Computed values

We ran RPBE ΔSCF on r2SCAN+rVV10 geometries on a C atom (bonded to 3 H and C; one of 2 alike) of intact adsorbed ZnEt2 on bare C54-TiSi2(001) (coverage 0.64 per nm²) (remark: its lab check passed, but had no case like this; the thin slab distorts; the surface is metastable, as it has a lower form) and found that its C 1s binding energy (referenced to the Fermi level, calibrated to one measured line) is 284.98 eV. We ran harmonic transition-state theory on rev-vdW-DF2 on the dissociation of adsorbed CHCHCHCHCHO into adsorbed CHCHCCHCHO and H on Cu(111) (remark: this method missed its lab check on barriers) and found that its log₁₀ of the forward rate constant k_f (s⁻¹) at 200 °C is 2.9, its log₁₀ of the forward rate constant k_f (s⁻¹) at 300 °C is 4.8, its log₁₀ of the forward rate constant k_f (s⁻¹) at 400 °C is 6.1 and its log10 of the site-normalized backward rate constant in s⁻¹ at unit coverages, 300 °C is 7.8. We ran ωB97M-V//PBE0-D3(BJ) on the gas-phase reaction CdI2 → CdI + I and found that its DH_298 (bond dissociation enthalpy) is 275.8 kJ/mol, its Gibbs free energy of reaction at 298 K and 1 bar is 235 kJ/mol, its Gibbs free energy of reaction at 500 K and 1 bar is 205 kJ/mol and its Gibbs free energy of reaction at 700 K and 1 bar is 175 kJ/mol. When H adsorbed on clean Si(100)-p(2×2) with tilted dimers, 6.8 atoms/nm² (A = 1.18 nm² per surface cell) is calculated with r2SCAN+rVV10, the mean QTAIM (Bader) atomic charge of added H bonded to 1 Si is -0.67 e and the mean H-Si bond length for added H bonded to 1 Si is 1.493 Å. When polar orthorhombic Hf0.5Zr0.5O2 whose cation sites are 3.12% La and 3.12% Y, with 1.56% of the O sites vacant to compensate (at zero stress, single quasirandom Hf15Zr15LaYO63 supercell without domain walls, tensor axes: 1 long axis, 3 along P (P = 0 in fluorite)) is calculated with r2SCAN+rVV10 (remark: not checked against measurements), the piezoelectric modulus d33 is -2.8 pm/V, the piezoelectric modulus d31 is -1.7 pm/V, the piezoelectric modulus d32 is -3.2 pm/V, the piezoelectric modulus d15 is -2.5 pm/V, the piezoelectric modulus d24 is 7.1 pm/V and the clamped-film piezoelectric coefficient d33,f along c is -4.35 pm/V. When the reaction BH2* → BH* + H* (decomposition of an adsorbed fragment; the group's H moves to a surface C atom that is bonded to its site) at two bonded surface atoms (Si-BH2 and bare C) on otherwise H-terminated 4H-SiC(11-20) (lateral cell area of 1.07 nm²) is calculated with HSE06-D3(BJ)//r2SCAN+rVV10 (remark: r2SCAN+rVV10 missed its lab check on barriers; other bonds change too; the surface rearranged as it relaxed), the activation energy from the start of the reaction path is 1.93 eV and the reverse activation barrier E_a(rev) is 1.07 eV. We ran ωB97M-V//ωB97X-D3(BJ) on the gas-phase dissociative electron attachment e⁻ + LaCp3 → LaCp2⁻ + Cp (remark: not checked against measurements; a ground state's spin is unsure; spin-contaminated) and found that its 0 K thermochemical limit for the reaction is 4.00 eV. We ran B2GP-PLYP-D3(BJ)//ωB97X-D3(BJ) on gaseous Os(OH)4⁻ (quartet, anion of: tetrahydroxoosmium) (remark: the doublet is spin-contaminated, so the true gap may differ much) and found that its relative electronic energy of the doublet state (quartet = 0) is 0.58 eV. We ran DFT (r2SCAN) on amorphous Zr41Si11N48 (spin-restricted, neighbours counted up to 0.45 Å beyond the summed covalent radii) (remark: a learned potential made the glass) and found that its mean number of Si neighbors around Zr is 1.38 and its mean number of like neighbours per Zr atom is 8.83. We ran detailed balance with unit sticking on RPBE//rev-vdW-DF2 on AlH2(hfac) adsorbed on Al-terminated θ-CuAl2(001) (hfac: hexafluoroacetylacetonate) (remark: the same calculation in rev-vdW-DF2 missed its lab check on binding energies) and found that its log10 of the rate constant for desorption in s⁻¹ at 200 °C is 8.1, its log10 of the rate constant for desorption in s⁻¹ at 300 °C is 10.0 and its log10 of the rate constant for desorption in s⁻¹ at 400 °C is 11.4. We ran r2SCAN on HSE06 geometries on a v_As center in gallium(III) arsenide (charge 0, spin 1/2, about Cs symmetry, nucleus: As with 4 Ga at 2.45 to 2.46 Å, 6.28 Å from the atom with the most spin, mean of 2 alike) (remark: this charge is never the stable one; rough, as it's sensitive to the k-mesh) and found that its quadrupole coupling constant e²qQ/h of ⁷⁵As is 7.57 MHz. We ran DFT (r2SCAN) on wurtzite ZnO alloyed with Mg at 33.3% of the cation sites ((0001) film, equibiaxial strain -1%, one SQS realization (Zn32Mg16O48), single polarization domain) (remark: not checked against measurements) and found that its C11 is 210 GPa, its C12 is 124 GPa, its C13 is 108 GPa, its C33 is 219 GPa and its C44 is 41 GPa. We ran r2SCAN+rVV10 on polar orthorhombic (Pca21) HfO2 with La on 12.5% of the cation sites and W on 6.25% of the cation sites (stress-free, one quasi-random Hf26La4W2O64 cell) and found that its mean La charge state from Bader partitioning, positive for electron loss is 2.15 e, its mean Hf charge state from Bader partitioning, positive for electron loss is 2.72 e, its mean W charge state from Bader partitioning, positive for electron loss is 3.11 e and its mean O charge state from Bader partitioning, positive for electron loss is -1.34 e. When an O atom (bonded to 4 Zn; 3.24 Å from the defect) at an O vacancy holding two H (charge 0; as two H on metals; the missing O was bonded to 2 Ga and 1 Zn; nearest metals Ga at 1.8 Å, Zn at 1.9 Å, Ga at 2.2 Å, Zn at 3.2 Å and Ga at 3.2 Å) in amorphous gallium zinc oxide with an atomic Ga:Zn ratio of 1:1 is calculated with DFT (r2SCAN) (remark: such values missed their lab check; a learned potential made the glass), the ¹⁷O quadrupolar coupling constant C_Q is 3.02 MHz and the electric field gradient asymmetry parameter is 0.28. When a vacancy of Zr in ZrSiO4 [I41/amd] (charge -2, atom: Zr with 7 O at 1.96 to 2.24 Å, 3.6 Å from the defect) is calculated with HSE06 ΔSCF on r2SCAN geometries (remark: such values missed their lab check, which had only other elements), the Zr 3d core-level shift relative to the perfect crystal is -0.70 eV. When polar Pca2₁ ZrO2 containing Sc on 6.25% of cation sites together with compensating O-site vacancies on 1.56% of O sites ((111) film, -1% biaxial strain, Zr30Sc2O63 SQS cell, single domain, axis 1 = long axis, axis 3 ∥ P (fluorite reference)) is calculated with DFT (LDA) (remark: not checked against measurements), the d33,f along the film normal is -1.87 pm/V. When a Zn atom (bonded to 4 O; 2.31 Å from the defect) at an O vacancy holding two H (charge +2; as one H on metal and a hydroxyl; the missing O was bonded to 2 In and 1 Zn; nearest metals In at 2.0 Å, In at 2.1 Å, Zn at 2.3 Å, In at 3.2 Å and Zn at 3.3 Å) in amorphous In-Ga-Zn-O (In:Ga:Zn = 5:1:3) is calculated with DFT (r2SCAN) (remark: such values missed their lab check; a learned potential made the glass), the electric quadrupole interaction constant C_Q(⁶⁷Zn) is 20.5 MHz and the electric field gradient asymmetry parameter is 0.30. We ran r2SCAN+rVV10//rev-vdW-DF2 on the dissociation of adsorbed CH3CCH into adsorbed CH3CC and H on Ir(111) (remark: not checked against measurements) and found that its energy change of the surface reaction, each species adsorbed on its own is 0.39 eV. We ran scalar-relativistic LDA on a single gas-phase pair of neutral Ni and Ag atoms (lowest-lying state found, central collision (b = 0), energy in the centre-of-mass frame) (remark: not checked against measurements) and found that its minimum interatomic separation R_min in a collision at 1 eV is 1.757 Å, its minimum interatomic separation R_min in a collision at 3 eV is 1.675 Å, its minimum interatomic separation R_min in a collision at 10 eV is 1.514 Å, its minimum interatomic separation R_min in a collision at 30 eV is 1.313 Å, its minimum interatomic separation R_min in a collision at 100 eV is 1.061 Å and its minimum interatomic separation R_min in a collision at 300 eV is 0.828 Å. When interstitial O in amorphous InGaZnO4 (cooled at 270 K/ps) (at a site where it rests at charge 0 as a peroxide ion, with O bonded to Zn at 2.00 Å, In at 2.07 Å, Ga at 2.30 Å, and O bonded to Ga at 1.95 Å, In at 2.31 Å, In at 2.56 Å, Fermi level at the conduction band minimum, against ½O2) is calculated with HSE06 (relaxed in HSE06) (remark: a learned potential made the glass; not checked against measurements, and a related check on crystals missed; one site in one model), the formation energy of the defect in the 0 charge state is 1.13 eV and the formation energy of the defect in the -1 charge state is 0.36 eV. When the gas-phase dissociative electron attachment e⁻ + (CF3)2C=CH2 → CF3CCH2 + CF3⁻ (parent molecule: hexafluoroisobutene) is calculated with r2SCAN-D4//ωB97X-D3(BJ) (remark: not checked against measurements), the 0 K thermochemical limit for the reaction is 2.65 eV. We ran RPBE//rev-vdW-DF2 on the Mo2N(001) slab (β phase, Mo/N termination) with MoO2Cl adsorbed (remark: the same calculation in rev-vdW-DF2 missed its lab check on binding energies) and found that its Gibbs adsorption energy within the harmonic approximation at 200 °C and 10 Pa is -2.33 eV, its Gibbs adsorption energy within the harmonic approximation at 300 °C and 10 Pa is -2.02 eV and its Gibbs adsorption energy within the harmonic approximation at 400 °C and 10 Pa is -1.72 eV. When Pd single atom + V_S(top) + V_S(bottom), nearest pair, in free-standing 1T-TiS2 monolayer is calculated with r2SCAN+rVV10 (remark: this method missed its lab check; includes a lasting relaxation of the sheet; the empty opening is metastable), the depth of the deepest binding site below the free-atom energy (positive if bound) is 4.05 eV, the energy at the penetration transition state, referenced to the free atom is -3.47 eV, the energy of the Pd atom at its global minimum site, bulk Pd as reference is 0.39 eV, the relative energy of the pass-through transition state (zero: Pd atom in its bulk) is 0.97 eV, the most favorable site energy, adatom on the perfect sheet as reference is -0.36 eV and the E_TS for penetration vs. adatom on the pristine sheet is 0.22 eV. We ran r2SCAN (VASP) on Hf on Al's site at the intrinsic stacking fault on (111) in Al [Fm-3m] (remark: this method missed its lab check; the reference site may not be converged) and found that its change in fault energy per 1% of sites, estimated for a dilute random solid solution is -13.2 mJ/m². We ran RPBE on the fluorite CoSi2 Σ11 (113)[1-10] symmetric tilt boundary with Zn replacing Si (solute coverage of 1.07 nm⁻²) (remark: not checked against measurements) and found that its E_seg at the most stable site vs. the same site type in bulk CoSi2 (negative if bound) is -0.94 eV. When the reaction O-H* + InMe3 → O-InMe2* + CH4 (first ligand exchange) on hydroxylated monoclinic ZrO2(-111), with 4.5 bridging OH per nm² (lateral cell size 1.33 nm²) is calculated with r2SCAN+rVV10 (remark: includes a rearrangement of the surface), the zero-point correction to the adsorption energy of the unreacted molecule is 0.07 eV. We ran r2SCAN ΔSCF on r2SCAN+rVV10 geometries on a Mo atom (in Cl2HMoO; bonded to O, H and 2 Cl, and to Ge of the surface) of reacted MoO2Cl2 (split into Cl2HMoO (with H from the slab, on Ge) and O (on Si)) on Si0.5Ge0.5(100)-(2×1) slab whose dimer atoms each carry one H (surface coverage 0.82 nm⁻²) (remark: its lab check passed, but had no case like this; one random arrangement of the alloy; its calibration, in a metal, may not carry over; other products may be lower; less sure, as electrons probably drifted into a level that the hole pulls down; less sure for a transition metal in a compound) and found that its binding energy E_b of the molybdenum 3d5/2 level with respect to the vacuum level of the surface without adsorbates (calibrated to one measured line) is 235.26 eV. We ran rev-vdW-DF2//r2SCAN+rVV10 on the etch step *ReCl3 + *Cl → ReCl4(g) (the Re is an adatom, and takes Cl from the terrace) on Cl-covered Re(0001) (5.7 Cl atoms per nm² on the terrace) (A = 1.05 nm² per surface cell) (remark: not checked against measurements) and found that its E_act is 0.18 eV and its reverse barrier height referenced to the adsorbed products is 0.16 eV. We ran transition-state theory on r2SCAN+rVV10 on the etch step (*N)2SiF2 + FNO(g) → (*N)SiF3 + *N(NO) (FNO breaking the Si-N back bond; once the site has reacted with 1 HF; the site also has a dative bond to *NH2) on β-Si3N4(0001) passivated by 6.0 NH2 and 6.0 NH per nm² (A = 1.50 nm² per surface cell) (remark: this method missed its lab check on barriers; a lower path may exist) and found that its log10 of the rate per empty site in s⁻¹ for gas-phase reactant at 1 Torr crossing the barrier at 25 °C is -0.8, its log10 of the rate per empty site in s⁻¹ for gas-phase reactant at 1 Torr crossing the barrier at 250 °C is -0.5, its log10 of the rate per empty site in s⁻¹ for gas-phase reactant at 1 Torr crossing the barrier at 600 °C is -0.2, its lg(k/s⁻¹) at 25 °C, reactant already adsorbed is 2.7, its lg(k/s⁻¹) at 250 °C, reactant already adsorbed is 6.0 and its lg(k/s⁻¹) at 600 °C, reactant already adsorbed is 7.7. When Heusler MgNi2In [Fm-3m] (r2SCAN structure) is calculated with PBEsol + Boltzmann transport with a constant mean free path (remark: the same calculation in r2SCAN missed its lab check; the mean Hall coefficient's sign depends on the scattering that is assumed), the ordinary R_H at 295 K (low-field limit, negative if electron-like) is 0.075 ×10⁻¹⁰ m³/C. When a single Ag adatom on clean GaN(10-10) (unreacted with the surface) is calculated with HSE06+D3(BJ)//r2SCAN+rVV10 (remark: the same calculation in r2SCAN+rVV10 missed its lab check), the adsorption energy relative to the isolated gas-phase atom (positive = exothermic) is 1.52 eV. When Ta(NH2)Br2 adsorbed on the nitrogen-terminated (10-11) face of epsilon-phase TaN is calculated with rev-vdW-DF2, the longest N-H bond length in the adsorbate is 1.03 Å.